| Formula | Symmetry | Case | Theory | Remark | Result |
|---|---|---|---|---|---|
| Ag₆Mo₁₀O₃₃ | P1̄ | Cl replacing O (Cl(O)), site 2i at 0.04 0.62 0.63 | r2SCAN with HSE06 band edges | - | 0–0 transition energy for hole capture starting from charge state 0 1.62 eV; lattice relaxation energy for hole capture by the 0 charge state 0.67 eV; mean phonon energy of the q → q + 1 hole-capture transition with q = 0 66 meV; ΔEb (classical, nonradiative hole capture, q = 0) 0.34 eV; photoluminescence peak energy for radiative recombination of a valence-band hole with the defect in charge state 0 0.96 eV; 300 K emission peak width (FWHM) for capture of a VBM hole by the 0 charge state 0.53 eV |
| CuIrSiS₄(1 1 0) surface | Imma | outermost layer half a plane of Cu, subsurface 2 S | r2SCAN meta-GGA | - | surface energy per unit area 0.79 J m⁻² |
| HfTiO₄ | I4₁/a | Al replacing Hf (Al(Hf)) | r2SCAN with HSE06 band edges | - | no-phonon line energy for electron trapping by the defect in charge state 0 4.09 eV; dFC (electron capture, initial charge state 0) 1.17 eV; average phonon energy for electron capture in charge state 0 58 meV; classical barrier for nonradiative electron capture in the 0 charge state 1.82 eV; emission peak energy for radiative electron capture in charge state 0 2.92 eV; emission linewidth at room temperature for electron capture by the 0 charge state 0.68 eV |
| Ho₂Al₃Si₂(1 1 2̄) surface | C2/m | outermost layer Si, subsurface Ho₂Al₃ | r2SCAN meta-GGA | - | surface energy per unit area 1.15 J m⁻² |
| BaBi₂O₆(1 1 1) surface | Fddd | outermost layer O, subsurface O, Ba and O, from the bulk band edges | r2SCAN meta-GGA | - | electron affinity 5.32 eV |
| Pd₂Sn(0 0 1) surface | Pnma | outermost layer Pd, subsurface Sn | r2SCAN meta-GGA | - | electron work function 4.49 eV |
| SrCu₂Sb₂(1 0 0) surface | P4/nmm | outermost layer SrCu₂Sb₂, subsurface SrCu₂Sb₂ | r2SCAN meta-GGA | - | electron work function 4.08 eV |
| MgO | - | N-H pair (N(O)–Hᵢ) | r2SCAN meta-GGA | N_O–H_i(+4) may not be converged | (+4/+1) CTL above the VBM -0.95 eV |
| Gd5Au2Sb | I4/mcm | (001) surface, ending in Sb over 2 Gd and, on the other side, ending in 2 Gd over GdAu2 | r2SCAN meta-GGA | - | γ_avg 0.85 J m⁻²; azimuthally averaged mean surface stress (tensile > 0) 0.2 N/m |
| Ca₃InN₃(1 1 1) surface | Cmcm | outermost layer Ca, subsurface CaN | r2SCAN meta-GGA | - | surface energy per unit area 1.15 J m⁻² |
| delafossite CuRhO₂ | R3̄m | Rh antisite on the Cu site (Rh(Cu)), in the growth that favours it most | r2SCAN with HSE06 band edges | further charges may be stable | formation energy with the Fermi level at midgap 1.15 eV |
| rhombohedral Cr₂S₃ | - | - | r2SCAN meta-GGA | - | shortest Cr–S distance 2.39 Å |